Computed values

compound	case	theory	remark	result
an As vacancy near the interface of Al2O3 on Ga-terminated GaAs(001)	1.7 Å into the GaAs from interface 1, the upper cation-terminated (001) face of GaAs against Al2O3	HSE06	one site in one model; one charge is only metastable; the defect moves or rebonds away from this site; includes a wider rearrangement of the stack; this method missed its lab check	thermodynamic charge-state transition energy (+3/+2) from the valence band top of GaAs -0.43 eV; thermodynamic charge-state transition energy (-1/-2) from the valence band top of GaAs 1.50 eV
arsenic dangling bond with three Ga neighbours plus an added F atom, near the interface of a HfO$_2$ on GaAs(110) stack	1.1-Å depth in GaAs relative to interface 2, where the lower (110) face of GaAs meets HfO$_2$	TASK	one site in one model; a lower structure may be missing; the passivant doesn't stay bonded at the defect; the defect moves or rebonds away from this site; its depth differs with its charge; the same calculation in HSE06 missed its lab check	thermodynamic charge-state transition energy (-1/-2) from the valence band top of GaAs 0.28 eV